{"compound": "Cu2HgSiSe4", "space_group": "I-42m", "system": "-1.5% isotropic strain within the (001) plane", "method": "PET-OMAD-S (machine-learned potential)", "average volume per atom [Å³ per atom]": 21.8}
{"compound": "Li4H2O2BrCl", "space_group": "Pm", "method": "DFT-PBEsol", "incompressibility [GPa]": 35}
{"compound": "TiRuCoP2", "space_group": "I-4m2", "system": "at the lattice parameters of ScRuCoP2", "method": "r2SCAN+rVV10", "DOS within ~0.2 eV of EF [states/eV per atom]": 0.562}
{"compound": "CoCu3", "space_group": "R-3m", "method": "DFT-PBEsol", "DOS within ~0.2 eV of EF [states/eV per atom]": 0.666, "average band velocity magnitude at EF [10⁵ m/s]": 4.251, "spin polarization ratio near the Fermi energy [%]": -49.95, "shear modulus (VRH average) [GPa]": 70.59, "E_VRH [GPa]": 187.5, "elastic constant C11 [GPa]": 308.7}
{"compound": "Mg2ZnP2", "space_group": "P3m1", "method": "AFQMC", "E_coh per atom [eV atom⁻¹]": 2.951}
{"compound": "Cs2CaH2F2", "space_group": "I4/mmm", "system": "at 2 GPa", "method": "DFT (r2SCAN)", "remark": "without LO-TO splitting", "maximum zone-center phonon frequency (no LO-TO splitting) [cm^-1]": 1020}
{"compound": "NbTi2C2", "space_group": "R-3m", "method": "DFT (r2SCAN)", "DOS within ~0.2 eV of EF [states/eV per atom]": 0.750, "intraband plasma frequency ωp (isotropic average) [eV]": 3.456, "in-plane Drude plasma frequency [eV]": 3.274, "Drude plasma energy ħω_p along the c axis [eV]": 3.793, "⟨ρλ⟩ (orientational average) [10⁻¹⁶ Ω m²]": 11.66, "ρλ perpendicular to the c-axis [10⁻¹⁶ Ω m²]": 12.02}
{"compound": "Pb6MgSe7", "space_group": "I4/mmm", "method": "DFT (r2SCAN)", "frequency of the lowest Γ-point optical mode (negative values denote imaginary frequencies) [cm^-1]": -105.8}
{"compound": "Al2Ir", "space_group": "Pmmm", "method": "DFT-PBEsol", "DOS within ~0.2 eV of EF [states/eV per atom]": 0.316, "shear modulus (VRH average) [GPa]": 85.79, "E_VRH [GPa]": 221.9, "ν (Hill average)": 0.293, "longitudinal sound velocity vl (polycrystalline) [km s⁻¹]": 5.515, "polycrystalline transverse sound velocity [km s⁻¹]": 2.983}
{"compound": "NiFe5", "space_group": "P2/m", "method": "DFT (r2SCAN)", "density ρ [g/cm^3]": 7.933, "⟨dNN⟩ [Å]": 2.445, "lattice parameter a [Å]": 4.625, "b [Å]": 2.480, "c [Å]": 6.196, "angle β between the conventional lattice vectors a and c [degrees]": 95.54}
{"compound": "Ga2AlB2N5", "space_group": "R3m", "method": "vdW-DF-cx", "conduction-band effective mass [m_0]": 0.41}
{"compound": "Ta3Ni", "space_group": "Pm-3n", "system": "at the lattice parameters of Ta3Pd", "method": "DFT (LDA)", "DOS within ~0.2 eV of EF [states/eV per atom]": 1.011, "max. atomic spin moment ms [Bohr magnetons]": 0.000}
{"compound": "SrSnS2", "space_group": "Pm", "method": "DFT (LDA)", "ΔHf [eV atom⁻¹]": -1.44}
{"compound": "AlB2-type ScB2", "space_group": "P6/mmm", "system": "+1.5% uniaxial strain along [0001]", "method": "OFR2", "DOS within ~0.2 eV of EF [states/eV per atom]": 0.308, "average band velocity magnitude at EF [10⁵ m/s]": 6.024, "strain energy Es [meV per atom]": 2.468, "σ_uniaxial (tensile > 0) [GPa]": 5.420}
{"compound": "Ra2LaSbO6", "space_group": "R-3", "system": "+0.75% uniaxial strain along [11-20]", "method": "DFT (r2SCAN)", "σ_uniaxial (tensile > 0) [GPa]": 1.110}
{"compound": "RaSrSTe", "space_group": "R3m", "system": "+3% [0001] uniaxial strain, lateral dimensions fixed", "method": "DFT-PBEsol", "frequency of the lowest Γ-point optical mode (negative values denote imaginary frequencies) [cm^-1]": 62.60, "one-third of the trace of the high-frequency dielectric tensor": 5.615, "n_avg (long-wavelength limit, mean over directions)": 2.370, "linear birefringence (e-ray index minus o-ray index)": 0.011}
{"compound": "ZnHfO3", "space_group": "R-3", "method": "r2SCAN+D3(BJ)-ATM", "conduction-band effective mass [m_0]": 0.41}
{"compound": "Ag3Zn", "space_group": "Pm-3m", "method": "DFT (r2SCAN)", "electron-phonon interaction constant lambda": 0.294, "electronic mean free path at T = 300 K [nm]": 19.63}
{"compound": "Cd3Se2Te", "space_group": "P3m1", "method": "DFT (r2SCAN)", "average volume per atom [Å³ per atom]": 30.9}
{"compound": "Ti2TaMoNb2C6", "space_group": "C2", "system": "-1.5% biaxial (001) strain at constant perpendicular cell length", "method": "DFT-PBEsol", "calculated band gap Eg [eV]": 0.00}
{"compound": "In2GaAlSb3As", "space_group": "P1", "method": "hybrid DFT (HSE06)", "calculated band gap Eg [eV]": 0.77}
{"compound": "Zr3AlC2N2", "space_group": "P3m1", "system": "at the lattice parameters of Nb3AlC2N2", "method": "HISS+SOC", "calculated band gap Eg [eV]": 0.00}
{"compound": "In3AlP2As2", "space_group": "Pmm2", "method": "hybrid DFT (HSE06)", "remark": "doubtful: it includes the strain energy of another functional's geometry", "ΔHf [eV atom⁻¹]": -0.41}
{"compound": "MgNb2Ni3", "space_group": "P4/mmm", "system": "+1.6% biaxial strain in the (001) plane, other dimensions held", "method": "PET-OMAD-S (machine-learned potential)", "remark": "without LO-TO splitting", "maximum zone-center phonon frequency (no LO-TO splitting) [cm^-1]": 265}
{"compound": "Zr2SnPtSe4Te4", "space_group": "Cm", "method": "BEEF-vdW", "DOS within ~0.4 eV of EF [states/eV per atom]": 0.206, "ΔE_mix vs. Pm ZrPtSe2Te2 and Pm ZrSnSe2Te2 [meV per atom]": 10.23}
{"compound": "Pd3Ag", "space_group": "Pm-3m", "method": "EAM (force field)", "frequency of the lowest Γ-point optical mode (negative values denote imaginary frequencies) [cm^-1]": 126.8}
{"compound": "CGe2Si5", "space_group": "I-42m", "system": "under +0.75% shear between [110] and [001]", "method": "DFT (LDA)", "strain energy Es [meV per atom]": 0.286, "shear stress [GPa]": 0.716}
{"compound": "BeZn3S4", "space_group": "P-4m2", "method": "PET-OMAD-S (machine-learned potential)", "average volume per atom [Å³ per atom]": 17.9}
{"compound": "LiTaIrGa", "space_group": "F-43m", "method": "DFT (r2SCAN)", "hole conductivity effective mass (directional harmonic mean) [m_0]": 0.317}
{"compound": "CuZn2Si", "space_group": "Pmm2", "method": "DFT (r2SCAN)", "ΔHf [eV atom⁻¹]": 0.19}
{"compound": "HfZr4S3Se7", "space_group": "P3m1", "method": "r2SCAN+D3(BJ)", "lattice parameter a [Å]": 3.746, "c [Å]": 30.40, "density ρ [g/cm^3]": 5.360, "⟨dNN⟩ [Å]": 2.634, "shortest Hf–X distance (X in the first shell) [Å]": 2.666, "distance from Hf to its farthest first-shell neighbor [Å]": 2.666}
{"compound": "Cu2InSnSb2", "space_group": "R3m", "method": "hybrid DFT (HSE06)", "frequency of the lowest Γ-point optical mode (negative values denote imaginary frequencies) [cm^-1]": 52.63}